When the (11-20) surface of Rb2LiRhH6 [P-3m1] (11.8 Å film) is calculated with r2SCAN meta-GGA, the surface energy is 0.4 J/m².
When the (100) surface of YZnGa3 [I4mm, #107] (film thickness 6.2 Å) is calculated with DFT (PBEsol), the surface energy is 1.0 J/m².
When the (110) surface of CaAgGa4 [C2/m] (15.3 Å film) is calculated with TM (remark: doubtful: it includes the strain energy of another functional's geometry), the surface energy is 0.9 J/m².
When the (11-20) surface of Ti4InGeC2 [P-6m2, #187] (film thickness 7.7 Å) is calculated with SevenNet-0 (machine-learned potential), the surface energy is 1.9 J/m².